Calculated properties

isolated neutral Na–V diatomic system, lowest-energy electronic state found by scalar-relativistic r²SCAN -> energy of the second-lowest electron configuration found relative to the lowest at r = 1.6 Å 0.61 eV, energy of the second-lowest electron configuration found relative to the lowest at r = 1.8 Å 0.10 eV, energy of the second-lowest electron configuration found relative to the lowest at r = 2 Å 0.14 eV, energy of the second-lowest electron configuration found relative to the lowest at r = 2.2 Å 0.21 eV, energy of the second-lowest electron configuration found relative to the lowest at r = 2.4 Å 0.21 eV, energy of the second-lowest electron configuration found relative to the lowest at r = 2.6 Å 0.18 eV
an isolated pair of neutral Ti and Xe atoms, lowest electronic state found by scalar-relativistic r²SCAN -> energy of the second-lowest electron configuration found relative to the lowest at r = 1.4 Å 0.23 eV, energy of the second-lowest electron configuration found relative to the lowest at r = 1.5 Å 0.03 eV, energy of the second-lowest electron configuration found relative to the lowest at r = 1.6 Å 0.04 eV, energy of the second-lowest electron configuration found relative to the lowest at r = 1.8 Å 0.06 eV, energy of the second-lowest electron configuration found relative to the lowest at r = 2 Å 0.23 eV, energy of the second-lowest electron configuration found relative to the lowest at r = 2.2 Å 0.27 eV
isolated neutral Ca–Cd diatomic system, lowest-energy electronic state found by scalar-relativistic r²SCAN -> energy of the second-lowest electron configuration found relative to the lowest at r = 0.45 Å 0.04 eV, energy of the second-lowest electron configuration found relative to the lowest at r = 0.5 Å 0.01 eV, energy of the second-lowest electron configuration found relative to the lowest at r = 0.6 Å 0.05 eV, energy of the second-lowest electron configuration found relative to the lowest at r = 1.3 Å 0.86 eV, energy of the second-lowest electron configuration found relative to the lowest at r = 1.4 Å 0.61 eV, energy of the second-lowest electron configuration found relative to the lowest at r = 1.5 Å 0.42 eV
an isolated pair of neutral Sr and Tc atoms, lowest electronic state found by scalar-relativistic r²SCAN -> energy of the second-lowest electron configuration found relative to the lowest at r = 0.35 Å 0.68 eV, energy of the second-lowest electron configuration found relative to the lowest at r = 1 Å 0.73 eV, energy of the second-lowest electron configuration found relative to the lowest at r = 1.1 Å 0.85 eV, energy of the second-lowest electron configuration found relative to the lowest at r = 1.2 Å 0.60 eV, energy of the second-lowest electron configuration found relative to the lowest at r = 1.3 Å 0.19 eV, energy of the second-lowest electron configuration found relative to the lowest at r = 1.4 Å 0.73 eV
isolated neutral Mo–Ba diatomic system, lowest-energy electronic state found by scalar-relativistic r²SCAN -> energy of the second-lowest electron configuration found relative to the lowest at r = 2.4 Å 0.03 eV, energy of the second-lowest electron configuration found relative to the lowest at r = 2.6 Å 0.30 eV
isolated neutral Sr–Ag diatomic system, lowest-energy electronic state found by scalar-relativistic r²SCAN -> energy of the second-lowest electron configuration found relative to the lowest at r = 0.35 Å 0.07 eV, energy of the second-lowest electron configuration found relative to the lowest at r = 0.4 Å 0.20 eV, energy of the second-lowest electron configuration found relative to the lowest at r = 0.45 Å 0.01 eV, energy of the second-lowest electron configuration found relative to the lowest at r = 0.5 Å 0.22 eV, energy of the second-lowest electron configuration found relative to the lowest at r = 0.6 Å 0.40 eV, energy of the second-lowest electron configuration found relative to the lowest at r = 0.7 Å 0.56 eV
isolated neutral Ge–Tc diatomic system, lowest-energy electronic state found by scalar-relativistic r²SCAN -> energy of the second-lowest electron configuration found relative to the lowest at r = 1.5 Å 0.02 eV, energy of the second-lowest electron configuration found relative to the lowest at r = 1.6 Å 0.41 eV, energy of the second-lowest electron configuration found relative to the lowest at r = 1.8 Å 0.52 eV
an isolated pair of neutral Mg and Ge atoms, lowest electronic state found by scalar-relativistic r²SCAN -> energy of the second-lowest electron configuration found relative to the lowest at r = 0.7 Å 0.72 eV, energy of the second-lowest electron configuration found relative to the lowest at r = 0.8 Å 0.17 eV, energy of the second-lowest electron configuration found relative to the lowest at r = 0.9 Å 0.17 eV, energy of the second-lowest electron configuration found relative to the lowest at r = 1 Å 0.40 eV, energy of the second-lowest electron configuration found relative to the lowest at r = 1.1 Å 0.58 eV, energy of the second-lowest electron configuration found relative to the lowest at r = 1.2 Å 0.70 eV
an isolated pair of neutral Se and La atoms, lowest electronic state found by scalar-relativistic r²SCAN -> energy of the second-lowest electron configuration found relative to the lowest at r = 1.5 Å 0.12 eV, energy of the second-lowest electron configuration found relative to the lowest at r = 1.6 Å 0.07 eV, energy of the second-lowest electron configuration found relative to the lowest at r = 1.8 Å 0.56 eV, energy of the second-lowest electron configuration found relative to the lowest at r = 2 Å 0.67 eV, energy of the second-lowest electron configuration found relative to the lowest at r = 2.2 Å 0.60 eV
isolated neutral Sc–Lu diatomic system, lowest-energy electronic state found by scalar-relativistic r²SCAN -> energy of the second-lowest electron configuration found relative to the lowest at r = 0.9 Å 0.43 eV, energy of the second-lowest electron configuration found relative to the lowest at r = 1 Å 0.44 eV, energy of the second-lowest electron configuration found relative to the lowest at r = 1.1 Å 0.17 eV, energy of the second-lowest electron configuration found relative to the lowest at r = 1.2 Å 0.71 eV, energy of the second-lowest electron configuration found relative to the lowest at r = 1.3 Å 0.67 eV, energy of the second-lowest electron configuration found relative to the lowest at r = 1.4 Å 0.61 eV
isolated neutral S–Ar diatomic system, lowest-energy electronic state found by scalar-relativistic r²SCAN -> energy of the second-lowest electron configuration found relative to the lowest at r = 2.4 Å 0.71 eV, energy of the second-lowest electron configuration found relative to the lowest at r = 2.6 Å 0.64 eV, energy of the second-lowest electron configuration found relative to the lowest at r = 2.8 Å 0.37 eV, energy of the second-lowest electron configuration found relative to the lowest at r = 3 Å 0.21 eV, energy of the second-lowest electron configuration found relative to the lowest at r = 3.25 Å 0.10 eV
isolated neutral Na–Ba diatomic system, lowest-energy electronic state found by scalar-relativistic r²SCAN -> energy of the second-lowest electron configuration found relative to the lowest at r = 2 Å 0.16 eV, energy of the second-lowest electron configuration found relative to the lowest at r = 2.2 Å 0.14 eV, energy of the second-lowest electron configuration found relative to the lowest at r = 2.4 Å 0.19 eV, energy of the second-lowest electron configuration found relative to the lowest at r = 2.6 Å 0.28 eV, energy of the second-lowest electron configuration found relative to the lowest at r = 2.8 Å 0.17 eV, energy of the second-lowest electron configuration found relative to the lowest at r = 3.25 Å 0.18 eV